Calculated properties

| compound | space group | method | energy of formation [eV per atom] |
|---|---|---|---|
| CaTh2Ni2 | P6_3/mmc | r²SCAN+rVV10 | -0.12 |
| LuY2CuS4 | P4/mmm | r2SCAN | -1.83 |